Simulation summary

CuOsO2 in No. 166, no spin by r2SCAN meta-GGA → V/N 12 Å3/atom
CuCd2O3 in No. 71 by r2SCAN meta-GGA → V/N 12 Å3/atom
Cu2ZrCl6 in No. 148 by r2SCAN meta-GGA → V/N 24 Å3/atom
Pd4Au3Zn3Sn2 in P-3m1, no spin by r2SCAN meta-GGA → V/N 16 Å3/atom
NaLa(CO3)2 in No. 26 by r2SCAN meta-GGA → V/N 12 Å3/atom
Cr2TaWO8 in No. 3 by DFT (PBEsol) → V/N 10 Å3/atom
LaFeNi2 in No. 12 by r2SCAN meta-GGA → V/N 16 Å3/atom
RbSn2IF4 in No. 38 by HSE06 hybrid DFT → V/N 25 Å3/atom